Calculations on a defect pair of a C dopant on an O site and interstitial H in hafnium zirconate (space group Pc) (at an O site coordinated by 2 Hf and 1 Zr (mean distance 2.11 Å), magnetic moment 1 μB in charge state 0 and 0 μB in charge state -1, metastable configuration in charge state -1) with HISS + one-dimensional multiphonon theory with HSE06 coupling (remark: one charge is never the lowest (negative U); depends on where the coupling is taken; such values missed their lab check badly, and real capture can be far faster) yield a direct multiphonon capture cross-section at 300 K (electron capture at charge 0) of 1.3e-22 cm².
Calculations on a N dopant on an O site in corundum (aluminium oxide) (N↑ − N↓ equivalent to 0 μB at q = +3 and 1 μB at q = +2) with DD-r2SCAN + one-dimensional multiphonon theory with HSE06 coupling (remark: it has rearranged away from the named sites; a lower electronic state was found; from an extrapolated curve; other routes probably dominate; such values missed their lab check badly, and real capture can be far faster) yield a direct multiphonon capture cross-section at 300 K (electron capture at charge +3) of 7.7e-17 cm².
With HSE06 + one-dimensional multiphonon theory, we obtain for a defect pair of a Sr dopant on a Hf site and a missing O atom in baddeleyite-type hafnium dioxide (O site, CN = 3 (Hf), d_avg = 2.08 Å, M = 1 μB (q = -1), 0 μB (q = -2)) (remark: other routes probably dominate; such values missed their lab check badly, and real capture can be far faster) a direct multiphonon capture cross-section at 300 K (electron capture at charge -1) of 5.8e-19 cm², a direct multiphonon capture cross-section at 150 K (electron capture at charge -1) of 1.7e-19 cm², a direct multiphonon capture cross-section at 450 K (electron capture at charge -1) of 9.5e-19 cm², a direct multiphonon capture coefficient at 300 K (electron capture at charge -1) of 5.4e-12 cm³/s and an activation energy of the capture cross-section near 300 K (electron capture at charge -1) of 0.04 eV.
Calculations on Zn on Ga's site next to a vacancy of Ga in wurtzite GaN (space group P63mc) (net spin 1 μB at charge +1 and 0 μB at charge 0) with HSE06 + one-dimensional multiphonon theory (remark: the same atoms are lower as another defect; other routes probably dominate; depends on where the coupling is taken; such values missed their lab check badly, and real capture can be far faster) yield a direct multiphonon capture cross-section at 300 K (electron capture at charge +1) of 4.4e-24 cm², a direct multiphonon capture cross-section at 450 K (electron capture at charge +1) of 3.5e-23 cm², a direct multiphonon capture coefficient at 300 K (electron capture at charge +1) of 1.1e-16 cm³/s and an activation energy of the capture cross-section near 300 K (electron capture at charge +1) of 0.11 eV.
Calculations on an Al dopant on a C site in 4H-carborundum (k-type C site, M = 1 μB (q = +2), M = 2 μB (q = +1), metastable structure at q = +1) with r2SCAN + one-dimensional multiphonon theory with HSE06 coupling (remark: the same atoms are lower as another defect; a lower electronic state was found; the spin is unsure; the carrier changes its orbital on the way; from an extrapolated curve; other routes probably dominate; such values missed their lab check badly, and real capture can be far faster) yield a direct multiphonon capture cross-section at 300 K (hole capture at charge +1) of 1.4e-18 cm².
With r2SCAN + one-dimensional multiphonon theory with HSE06 coupling, we obtain for W on In's site next to interstitial O in InGaZnO4 (space group P2/m) (with its cations ordered, on the In site with 6 O neighbours at a mean 2.19 Å, net spin 1 μB at charge +2 and 0 μB at charge +1, in a metastable form at charge +2) (remark: one charge is never the lowest (negative U); one charge would lose its carrier to a band; other routes probably dominate; such values missed their lab check badly, and real capture can be far faster) a direct multiphonon capture cross-section at 300 K (electron capture at charge +2) of 9.1e-16 cm².
With DD-r2SCAN + one-dimensional multiphonon theory with HSE06 coupling, we obtain for a Fe dopant on a Ti site in anatase titania (space group I41/amd) (N↑ − N↓ equivalent to 4 μB at q = +2 and 3 μB at q = +1) (remark: the same atoms are lower as another defect; the spin is unsure; the carrier changes its orbital on the way; from an extrapolated curve; other routes probably dominate; such values missed their lab check badly, and real capture can be far faster) a direct multiphonon capture cross-section at 300 K (electron capture at charge +2) of 8e-22 cm².
Calculations on a defect pair of substitutional N and substitutional Sn in c-elemental silicon (N↑ − N↓ equivalent to 0 μB at q = +1 and 1 μB at q = 0) with HISS + one-dimensional multiphonon theory with HSE06 coupling (remark: such values missed their lab check badly, and real capture can be far faster) yield a direct multiphonon capture cross-section at 300 K (hole capture at charge 0) of 8.1e-20 cm².
With HSE06 + one-dimensional multiphonon theory, we obtain for the O self-interstitial in beta-gallia (spin state with total moment 1 μB for defect charge -1 and 0 μB for defect charge -2, metastable form of the defect at charge -2) (remark: one charge is never the lowest (negative U); other routes probably dominate; depends on where the coupling is taken; such values missed their lab check badly, and real capture can be far faster) a direct multiphonon capture cross-section at 300 K (electron capture at charge -1) of 2.1e-20 cm², a direct multiphonon capture cross-section at 150 K (electron capture at charge -1) of 2.8e-22 cm², a direct multiphonon capture cross-section at 450 K (electron capture at charge -1) of 1.3e-19 cm², a direct multiphonon capture coefficient at 300 K (electron capture at charge -1) of 4.7e-13 cm³/s and an activation energy of the capture cross-section near 300 K (electron capture at charge -1) of 0.14 eV.